{"compound": "ScAuGe", "space_group": "F-43m", "method": "r2SCAN meta-GGA", "volumetric mass density [g/cm^3]": 8.64, "energy relative to the most stable decomposition products [meV atom⁻¹]": 12, "cohesive energy [eV/atom]": 4.54}